Simulation summary

Task: estimate the r2SCAN+U+rVV10 result for CsHg<sub>2</sub>MnI<sub>8</sub> (space group P-1, #2).
Answer: electronic density of states at the Fermi level N(E<sub>F</sub>) 0.55 per eV per atom

Task: estimate the DFT-r2SCAN result for MgAu<sub>6</sub>Zn<sub>8</sub> (space group R-3, #148).
Answer: electronic density of states at the Fermi level N(E<sub>F</sub>) 0.32 per eV per atom

Q: What does DFT-r2SCAN give for Mn3AlC (space group Pm-3m)?
A: The electronic density of states at the Fermi level N(E<sub>F</sub>) is 0.52 per eV per atom.

Q: What does DFT-r2SCAN give for Mo<sub>2</sub>Ir<sub>2</sub>PtB<sub>5</sub> (space group Imm2, #44)?
A: The electronic density of states at the Fermi level N(E<sub>F</sub>) is 0.41 per eV per atom.

Task: estimate the DFT-r2SCAN result for Rh<sub>2</sub>AuSn<sub>2</sub> (space group P4/mbm, #127).
Answer: electronic density of states at the Fermi level N(E<sub>F</sub>) 0.49 per eV per atom

Q: What does DFT-r2SCAN give for MgAg<sub>6</sub>Sn<sub>2</sub> (space group P4<sub>2</sub>/mnm, #136)?
A: The electronic density of states at the Fermi level N(E<sub>F</sub>) is 0.28 per eV per atom.

Task: estimate the DFT-r2SCAN result for MgNiRh<sub>2</sub>N (space group P4/mmm, #123).
Answer: electronic density of states at the Fermi level N(E<sub>F</sub>) 0.61 per eV per atom

Task: estimate the DFT-r2SCAN result for FeNiGa (space group P3m1, #156).
Answer: electronic density of states at the Fermi level N(E<sub>F</sub>) 0.49 per eV per atom